| crystal | case | method | theoretical minimum vertical band gap [eV] | experiment |
|---|---|---|---|---|
| 2H-silicon carbide | wurtzite starting geometry | GGA-PBE | 3.954 | SiC (cubic, F-43m): smallest direct gap 6.0 eV (300 K) |